Computed values

Task: estimate the PET-MAD-S 1.6 (machine-learned potential) result for LiAlNbP3 [Ama2] (remark: doubtful: it relaxed to a cell whose proportions differ from the given one's by over 8%).
Answer: volume per atom 20.0 Å^3/atom

Task: estimate the LDA result for ordered Sc0.5Al0.5N [P3m1] (+2.4% [11-20] uniaxial strain).
Answer: direction-averaged optical dielectric constant 5.965